Calculated properties

Calculations on an O atom (neighbours Ga at 1.89 Å (which has 4 O), Ga at 1.96 Å (4 O), Ga at 2.01 Å (4 O); 1.77 Å from the defect) at an O vacancy (charge +2; the missing O was bonded to 2 Ga and 1 Zn; nearest metals Ga at 1.8 Å, Ga at 2.0 Å, Zn at 2.3 Å, Zn at 3.0 Å and Zn at 3.7 Å) in underdense amorphous InGaZnO4 of density 5.24 g/cm³ (convolved with a 1 eV broadening function, energies calibrated on the observed peak of ZnO) with r2SCAN with a full core hole (remark: such values missed their lab check; a learned potential made the glass; includes a lasting rearrangement of the glass) yield an O K-edge absorption onset at a cross section of 0.25 Mb of 532.39 eV, a center of gravity of the O K-edge absorption from 528 to 548 eV of 538.35 eV, a position of the 1st of 2 absorption peaks at the O K edge of 534.3 eV and a position of the 2nd of 2 oxygen K-edge absorption peaks of 537.0 eV.